With harmonic transition-state theory on rev-vdW-DF2, we obtain for the reaction AlH3(N(CH3)3)* → AlH3* + N(CH3)3* on Rh(111) precovered with 1.9 acac per nm² (1.57 nm² cell, acac: acetylacetonate) (remark: this method missed its lab check on clean surfaces' barriers; it may split as it lands; the barrier may be too high, as the path starts above the reactants' lowest state; only an estimate, as no saddle converged; may be too fast, as any rise to the separated fragments isn't counted) a log10 of the forward rate constant in s⁻¹ (200 °C) of -9.4, a log10 of the forward rate constant in s⁻¹ (300 °C) of -5.5 and a log10 of the forward rate constant in s⁻¹ (400 °C) of -2.7.
With ωB97M-V//r2SCAN+rVV10, we obtain for the ligand transfer Cl* + Zn(C2H5)2 → C2H5* + ZnCl(C2H5), which hands C2H5 to a top Mg atom (originally bonded to 5 Cl) on (10-14)-oriented MgCl2 surface (1.56 nm² cell) (remark: not checked against measurements; the product has a lower form) a reaction energy (from the separated reactants to the separated products) of 1.41 eV and a desorption energy of the gaseous product of 0.93 eV.
Calculations on a C atom (bonded to 3 H and Si; one of 2 alike) of intact adsorbed SiMe2Cl2 on amorphous HfO2 bearing 6.7 OH groups per square nanometer (coverage 0.84 per nm²) with r2SCAN on r2SCAN+rVV10 geometries (remark: one small patch, and a learned potential made the glass; at best metastable, as a reacted form is lower; a bond of the surface opens) yield a Bader charge of C (ground state) of -0.76 e, a Bader charge of C (with the core hole, counting its charge) of -1.42 e and an adsorbate's gain of Bader electrons with the core hole (which overstates the charge transfer) of 0.12.
Calculations on the band of the antisymmetric Ru-O stretch of O bonded to three Ru (3 modes per cell) at the reacting site after the step RuO4 → RuO3* + O* on bare Ru(0001) (1.0 nm² cell) with GGA-PBEsol (remark: not checked against measurements; the product may have lower forms) yield an infrared intensity (per cell, field normal to the surface) of 0.4 km/mol.
Calculations on an O atom (bonded to 1 Ga and 2 Zn; 2.64 Å from the defect) at an O vacancy with one H 2.2 Å away (charge -1; as H on metal; the missing O was bonded to 2 In and 1 Ga; the metals nearest to the vacant site are In at 1.4 Å, In at 1.9 Å, Ga at 2.9 Å, Zn at 3.0 Å and Ga at 3.1 Å) in a-InGaZnO4 at a low density of 5.53 g/cm³ with HSE06 on r2SCAN geometries (remark: such values missed their lab check; a learned potential made the glass; it may ionize in a larger cell; metals trap two of the electrons, and in HSE06 such forms are almost never as stable as charge +1) yield a quadrupole coupling C_Q of ¹⁷O of 5.29 MHz.
With r2SCAN on r2SCAN+rVV10 geometries, we obtain for a C atom (in C12H30N4W; bonded to 3 H and C; one of 6 alike) of reacted W(NtBu)2(NMe2)2 (split into C10H24N3W (on N and Ta) and C2H6N (on Ta)) on distorted form of the adsorbate-free c-TaN(100) surface (coverage 0.65 per nm²) (remark: the thin slab distorts; the surface is metastable, as it has a lower form; other products may be lower) a Bader charge of C (ground state) of 0.02 e and a range of the initial-state C 1s shifts over the like atoms (highest less lowest) of 0.27 eV.
Calculations on the gas-phase DI process e⁻ + Pt(CO)3 → 2e⁻ + Pt(CO)2⁺ + CO with CCSD(T)//ωB97X-D3(BJ) (remark: not checked against measurements) yield a thermochemical threshold energy at 0 K of 9.87 eV.
With r2SCAN+rVV10, we obtain for a freestanding (100)-oriented antipolar Pbca Hf0.5Zr0.5O2 thin film with a thickness of 6 cation layers (indexed on a 10.0 × 5.2 × 5.1 Å cell, Hf and Zr in alternate planes, with 2 HF taken up on each face per 27 Å² cell) (remark: not checked against measurements; sensitive to the arrangement of H; the k-mesh can miss a band edge) an electron affinity (from the bulk band edge, mean of both faces) of 3.57 eV.
With r2SCAN+rVV10, we obtain for a Nb dopant on a Ge site in cristobalite-like germanium diselenide (space group I-42d) (remark: the spin is unsure) a unpaired electrons (charge +1) of 0.0, a unpaired electrons (charge 0) of 1, a unpaired electrons (charge -2) of 1, a local moment on the Nb atom (charge 0, in its PAW sphere) of 0.63 μB and a local moment on the Nb atom (charge -2, in its PAW sphere) of 0.63 μB.
With r2SCAN + T-matrix and Boltzmann transport, we obtain for a Zr dopant on a B site in c-boron nitride (neutral, 1 unpaired electron, 1e20 defects/cm³) (remark: this method missed its lab check; leaves out scattering by the defect's spin or reorientation; the force constants are rough) a reduction of the lattice thermal conductivity at 300 K of 70 % and an added thermal resistivity at 300 K of 2.9 m K/kW.
With RPBE on r2SCAN geometries, we obtain for Bi on Ti's site in amorphous TiB2 (mean over sites) (remark: not checked against measurements; a learned potential made the glass; some hops differ from the host atom's; only 2 sites gave a value; sites were chosen for an easy hop of the host's atom) an activation energy of the vacancy hop relative to Ti's own (barrier difference less binding) of -0.86 eV.
Calculations on the NiN(a) → Ni(a) + N(a) dissociation step on the Al-terminated NiAl(100) facet with harmonic transition-state theory on rev-vdW-DF2 (remark: this method missed its lab check on barriers) yield a log10 of the forward rate constant in s⁻¹ (200 °C) of 11.1, a log10 of the forward rate constant in s⁻¹ (300 °C) of 11.4, a log10 of the forward rate constant in s⁻¹ (400 °C) of 11.6 and a log10 of the backward rate constant in s⁻¹ (300 °C, per site at unit coverages) of 2.6.
Calculations on a C atom (bonded to 4 Si at 1.81 to 1.90 Å; 2.6 Å from the defect's centre; 4.0 Å into the 4H-SiC from the interface at the Si face (0001) of 4H-SiC) at interstitial H (charge +1; 2.0 Å into the 4H-SiC from the interface at the Si face (0001) of 4H-SiC) in a stack of nitrided SiO2 on the (0001) and (000-1) faces of 4H-SiC with PBEsol ΔSCF on HSE06 geometries (remark: atoms' shifts narrowly missed their lab check; one small model of the interface) yield a core-level C 1s binding-energy shift (relative to the same atom without the defect) of 0.65 eV, an initial-state part of the C 1s shift (relative to the same atom without the defect) of 0.69 eV and a final-state (screening) part of the C 1s shift (relative to the same atom without the defect) of -0.04 eV.
With LAK with a full core hole on r2SCAN geometries, we obtain for the O atom (of those within 4 Å) whose 1s level changes most at an O vacancy (charge 0) in amorphous In-Ga-Zn-O (In:Ga:Zn = 1:1:4) (remark: such values missed their lab check; a learned potential made the glass; some sites may ionize in a larger cell; some sites include a lasting rearrangement of the glass) an onset of the O K-edge absorption (where the cross-section reaches 0.25 Mb, with 1 eV broadening, calibrated to ZnO's measured peak, mean over 25 sites) of 531.80 eV, an onset of the O K-edge absorption (where the cross-section reaches 0.25 Mb, with 1 eV broadening, calibrated to ZnO's measured peak, lowest of 25 sites) of 531.18 eV, an onset of the O K-edge absorption (where the cross-section reaches 0.25 Mb, with 1 eV broadening, calibrated to ZnO's measured peak, highest of 25 sites) of 532.66 eV, a scatter (1σ) of the onset of the O K-edge absorption (over 25 sites) of 0.39 eV, an onset of the O K-edge absorption (where the cross-section reaches 0.25 Mb, with 1 eV broadening, calibrated to ZnO's measured peak, mean over the 5 sites where it's bonded to 1 Ga and 3 Zn) of 532.17 eV and an onset of the O K-edge absorption (where the cross-section reaches 0.25 Mb, with 1 eV broadening, calibrated to ZnO's measured peak, mean over the 3 sites where it's bonded to 2 In and 2 Zn) of 531.52 eV.
Calculations on the reaction IrF2* + H* → IrF* + HF* on Si-terminated IrSi(011) (axes b < a < c) precovered with 10.2 F per nm² (1.57 nm² cell) with optB88-vdW//rev-vdW-DF2 (remark: the same calculation in rev-vdW-DF2 missed its lab check on clean surfaces' barriers; the layer has a lower arrangement that the search missed; the surface itself rearranges; the search may have missed a lower arrangement of the layer; may include a further rebuilding of the surface; the clean surface's value is doubtful) yield an energy of the transition state less that on the clean surface, both relative to the gas of 1.36 eV.
With r²SCAN, we obtain for F on C's site next to interstitial F in 4H-SiC (space group P63mc) (on the quasi-cubic site of C, net spin 0 μB at charge +2 and 1 μB at charge +1) (remark: such values missed their lab check) a relaxation energy (charge +2, from the geometry of charge +1) of 0.16 eV, a Huang Rhys factor (charge +2, from the geometry of charge +1) of 2.2, an effective phonon energy (charge +2, along the +2/+1 configuration coordinate) of 53 meV, a relaxation energy (charge +1, from the geometry of charge +2) of 0.16 eV, a Huang Rhys factor (charge +1, from the geometry of charge +2) of 2.1 and an effective phonon energy (charge +1, along the +2/+1 configuration coordinate) of 51 meV.